First-principles data

LDA predicts that CaNiLiGa (space group R3m) has a density of states within about 0.2 eV of the Fermi level of 0.631 states/eV per atom.
PBEsol predicts that AlPtTi6 (space group Pm-3) has a Poisson's ratio (Hill average) of 0.345, a longitudinal speed of sound in a polycrystal of 5.535 km/s, a transverse speed of sound in a polycrystal of 2.690 km/s and an elastic Debye temperature of 359.0 K.
vdW-DF3-opt2 gives MoRhTaTi (space group P4mm) a formation energy of -0.5 eV per atom.
MVS predicts that B4HfY (space group Pmmm) has a density of states within about 0.2 eV of the Fermi level of 0.181 states/eV per atom.
rev-vdW-DF2 predicts that Ba2NaSr (space group F-43m) has a formation energy of 0.1 eV per atom.
HSE06 gives LuAlO3 (space group Imma) a theoretical smallest direct gap of 6.266 eV.
PBEsol predicts that As2GaIn5Sb4 (space group C2) (+1.5% (001) biaxial strain) has a lowest optical phonon at the zone centre (negative if imaginary) of 40.33 cm⁻¹.
PBEsol gives Au3NbSe3Te (space group R3m) a bulk modulus of 35 GPa.
r2SCAN gives Ag2SiTe3 (space group Cm) a volume of 31 Å³ per atom.
r²SCAN+D3(BJ) predicts that ordered Sn0.6Si0.4 (space group Imm2) (under uniaxial strain of +0.5% in the [010] direction) has a density of states within about 0.2 eV of the Fermi level of 0.038 states/eV per atom.
r²SCAN+D4 gives coesite (silica) a mean electronic relative permittivity of 2.538 and a long-wavelength refractive index (mean over directions) of 1.593. Experimentally, it has a refractive index of 1.59 (coesite, at 589 nm, single listed index). Experimentally, SiO2 (phase not stated) has an electronic permittivity of 2.37.
PBEsol predicts that Pt2Ge (space group P63/mmc) (on the lattice of Ni2Ge) has a lowest optical phonon at the zone centre (negative if imaginary) of 62.00 cm⁻¹.